DFT results

DFT-HSE06 gives BaTiO3 (P21/m) a theoretical E_gap of 5.33 eV. Experiment gives BaTiO3 (tetragonal perovskite) a band gap of 3.2 eV (approximate value).
DFT-HSE06 predicts that rhombohedral Cr4LaSe8 (R-3m) (↑↓↑↓ spin stacking of (10-10) planes) has a theoretical E_gap of 0.00 eV.
DFT-HSE06 gives trigonal Sn3Ge2Pb7 (P3m1) a theoretical E_gap of 0.00 eV.
DFT-r2SCAN gives TiPtGe (P4/nmm) (+1.5% biaxial strain in the (001) plane) a theoretical E_gap of 0.00 eV.